Within r²SCAN, GaTa3N6 in Pna21 is found to have a volumetric mass density of 9.87 g/cm3, an E_hull (compound itself excluded from the hull) of 106 meV atom⁻¹ and an energy of cohesion of 6.59 eV/atom.